Calculated properties

PBEsol ΔSCF on r2SCAN+rVV10 geometries run on hydroxylated (1̄11) face of monoclinic-phase ZrO₂ bearing 4.5 bridging OH groups per square nanometer, F atom (bonded to B, and to Zr of the surface; accepting an H bond from O; one of 2 alike) of intact adsorbed BF3, 0.75 nm⁻² coverage (remark: not checked against measurements; a bond of the surface opens) finished: EB(F 1s) − EB(F 1s, F bonded to B in BF₃ gas) = -3.71 eV
PBEsol ΔSCF on r2SCAN geometries run on zircon-type HfSiO₄, F–vacancy defect pair (F_O–V_Hf), charge -1, atom: F with 1 Si at 1.62 Å and 1 Hf at 2.43 Å, part of the defect (remark: such values missed their lab check, which had only other elements) finished: ΔEB(F 1s) relative to F_O (q = +1) = -1.69 eV
HSE06 ΔSCF on r2SCAN+rVV10 geometries run on β-Si3N4(0001) with 6.0 OH and 6.0 NH per nm², F atom (bonded to B; accepting an H bond from N; one of 2 alike) of intact adsorbed BF3, coverage 0.67 per nm² (remark: not checked against measurements; the surface is metastable, as it has a lower form; a bond of the surface opens) finished: EB(F 1s) − EB(F 1s, F bonded to B in BF₃ gas) = -4.23 eV
r2SCAN ΔSCF on r2SCAN+rVV10 geometries run on fluorinated m-HfO₂(001) with 7.6 bridging F/nm², F atom (in F3Si; bonded to Si, and to Hf of the surface) of reacted SiF4 (split into F3Si (on Hf and O) and F (on Hf)), 0.95 nm⁻² coverage (remark: not checked against measurements; one of several forms of this termination; the surface is metastable, as it has a lower form; other products may be lower) finished: EB(F 1s) − EB(F 1s, F bonded to Si in SiF₄ gas) = -0.81 eV, initial-state contribution to the fluorine 1s chemical shift from fluorine bonded to silicon in SiF₄ vapour = 0.98 eV, final-state relaxation contribution to the F 1s chemical shift from fluorine bonded to silicon in the free SiF₄ molecule = -1.79 eV
HSE06 ΔSCF on r2SCAN+rVV10 geometries run on bare GaN (101̄0) substrate, F atom (bonded to W; F-W 1.95 Å; one of 2 alike) of intact adsorbed WF6, 1.01 nm⁻² coverage (remark: not checked against measurements; partly dissociated, with a bond stretched by over 18%; less sure, as electrons probably drifted into a level that the hole pulls down) finished: EB(F 1s) − EB(F 1s, F bonded to W in WF₆ gas) = -3.69 eV